Simulation summary

According to PBEsol, HfZr3C4 (P4/mmm) has a room-temperature resistivity of 17.1 uOhm cm. At the PBEsol level, fcc Cu (-2.4% biaxial strain in the (001) plane) shows a room-temperature resistivity of 1.6 uOhm cm. As measured, unstrained Cu (fcc, Fm-3m) has a resistivity of 1.7 μΩ cm (298 K).